gas-phase reaction ZrCl3(OMe) → ZrCl3 + OMe | ωB97M(2)//PBE0-D3(BJ) (remark: not checked against measurements) | BDE_298: 487.5 kJ/mol
gas-phase reaction SnH3(NiPr2) → SnH3 + NiPr2 | PBE0-D3(BJ) (remark: not checked against measurements) | BDE_298: 231.9 kJ/mol | reaction entropy ΔSr (298 K, 1 bar): 177 J/(mol K)
gas-phase reaction GeCl2(NH2Me) → GeCl2 + MeNH2 | ωB97M-V//PBE0-D3(BJ) (remark: not checked against measurements) | BDE_298: 102.4 kJ/mol | Gibbs free energy of reaction at 298 K and 1 bar: 57 kJ/mol | Gibbs free energy of reaction at 500 K and 1 bar: 25 kJ/mol | Gibbs free energy of reaction at 700 K and 1 bar: -6 kJ/mol
the gas-phase reaction Hf(nPr)(NMe2)3 → Hf(NMe2)3 + nPr | CCSD(T)//PBE0-D3(BJ) (remark: not checked against measurements) | BDE_298: 315.0 kJ/mol
gas-phase reaction Ru(EtCp)(dmpd) → Ru(EtCp) + dmpd, dmpd: 2,4-dimethylpentadienyl | r²SCAN-D4//PBE0-D3(BJ) (remark: not checked against measurements) | BDE_298: 499.0 kJ/mol
the gas-phase reaction BiH2(CF3) → BiH2 + CF3 | ωB97M(2)//PBE0-D3(BJ) (remark: not checked against measurements) | BDE_298: 206.1 kJ/mol
gas-phase reaction SiCl(NH2)3 → Si(NH2)3 + Cl | ωB97M-V//PBE0-D3(BJ) | BDE_298: 507.7 kJ/mol | Gibbs free energy of reaction at 298 K and 1 bar: 465 kJ/mol | Gibbs free energy of reaction at 500 K and 1 bar: 436 kJ/mol | Gibbs free energy of reaction at 700 K and 1 bar: 408 kJ/mol
gas-phase reaction InF3(C2H4) → InF3 + C2H4 | CCSD(T)//PBE0-D3(BJ) | BDE_298: 71.2 kJ/mol
gas-phase reaction TaCl4(SMe) → TaCl4 + SMe | r²SCAN-D4//PBE0-D3(BJ) (remark: not checked against measurements) | BDE_298: 267.7 kJ/mol
gas-phase reaction SnMe2(OH)2 → SnMe(OH)2 + Me | ωB97M(2)//PBE0-D3(BJ) | BDE_298: 290.8 kJ/mol
gas-phase reaction AuMe3(N2) → AuMe3 + N2 | CCSD(T)//PBE0-D3(BJ) | BDE_298: 26.0 kJ/mol
the gas-phase reaction MoH4 → MoH3 + H | CCSD(T)//PBE0-D3(BJ) (remark: not checked against measurements) | BDE_298: 243.9 kJ/mol
gas-phase reaction GeCl3(OiPr) → GeCl2(OiPr) + Cl | CCSD(T)//PBE0-D3(BJ) | BDE_298: 381.2 kJ/mol
the gas-phase reaction TaF5(OH2) → TaF5 + H2O | ωB97M-V//PBE0-D3(BJ) (remark: not checked against measurements) | BDE_298: 89.1 kJ/mol | Gibbs free energy of reaction at 298 K and 1 bar: 51 kJ/mol | Gibbs free energy of reaction at 500 K and 1 bar: 25 kJ/mol | Gibbs free energy of reaction at 700 K and 1 bar: 0.0 kJ/mol
gas-phase reaction PdMe2(cod) → PdMe(cod) + Me, cod: 1,5-cyclooctadiene | ωB97M-V//PBE0-D3(BJ) (remark: not checked against measurements) | BDE_298: 235.1 kJ/mol | Gibbs free energy of reaction at 298 K and 1 bar: 182 kJ/mol | Gibbs free energy of reaction at 500 K and 1 bar: 145 kJ/mol | Gibbs free energy of reaction at 700 K and 1 bar: 110 kJ/mol
gas-phase reaction MoCl(NMe2)4 → MoCl(NMe2)3 + NMe2 | PBE0-D3(BJ) (remark: not checked against measurements) | BDE_298: 178.7 kJ/mol | reaction entropy ΔSr (298 K, 1 bar): 188 J/(mol K)